Simulation summary

YFeRhGe2 [I-4m2]
functional: r²SCAN
largest spin moment within a sphere: 2.86 μB

C10H4O4Pb [P-1]
functional: r2SCAN+rVV10 shifted to the HSE06 gap
refractive index at 589 nm (at 50° from a): 1.67
refractive index at 589 nm (at 6° from b): 2.03
refractive index at 589 nm (at 39° from c): 2.22

Cs2Mo3O9(SeO3) [P63]
functional: r²SCAN
volume: 16 Å³ per atom

SrMgCuZn2 [Imm2]
functional: r²SCAN
shear modulus: 21.0 GPa
Young's modulus: 55.2 GPa
Poisson ratio: 0.31
density: 4.86 g/cm³
hydrostatic bulk modulus: 49.5 GPa
universal anisotropy index: 0.60

Rh5IrS8 [F-43m]
functional: r²SCAN
interband ε2 (3 eV): 10
interband ε2 (5 eV): 8.2

Zr3CoCu2 [Cmmm]
functional: r²SCAN
permittivity at 633 nm (ε1): -1.2
permittivity at 633 nm (ε2): 15

Y8Ge3Se3S [R-3m]
functional: r2SCAN+rVV10
electrons per atom (filled shells, Y 4d): 2.0
band centre from the Fermi level (filled shells, Y 4d): -2.76 eV
electrons per atom (filled shells, Ge 4s): 1.3
band centre from the Fermi level (filled shells, Ge 4s): -8.28 eV
electrons per atom (filled shells, Ge 4p): 3.3
band centre from the Fermi level (filled shells, Ge 4p): -1.83 eV

HfRhSn [P-62m]
functional: r²SCAN
elastic constant (C11): 251 GPa
elastic constant (C12): 129 GPa
elastic constant (C13): 138 GPa
elastic constant (C33): 176 GPa
elastic constant (C44): 85.6 GPa